NpSn$_3$ (Pm$\bar{3}$m), +3% biaxial strain in the (001) plane | r2SCAN meta-GGA | average DOS within approximately ±0.4 eV of the Fermi level: 0.786 states/eV per atom | largest on-site spin moment: 3.975 μ_B | E$_{strain}$: 10.50 meV/atom | half-trace of the in-plane stress tensor (compression negative): 1.973 GPa; vs observed: unstrained NpSn3 (Pm-3m): ordered moment = 0.28 μB (for Np)
GeSeTe, 2D slab | PBEsol+SOC | computed bandgap: 0.00 eV
Mg3La3Pt2Pd (P-62m) | r2SCAN meta-GGA | E$_{form}$: -0.88 eV/atom
Mg$_4$S$_2$SeTe (P$\bar{4}$m2) | DFT-LDA | elastic stiffness constant C$_{33}$: 54.71 GPa | elastic stiffness constant C$_{44}$: 19.78 GPa | Poisson's ratio ν$_H$ in the Hill approximation: 0.368 | polycrystalline P-wave velocity: 4.828 km/s | shear sound speed (polycrystalline): 2.204 km/s | Debye temperature Θ$_D$ from the average sound velocity: 250.9 K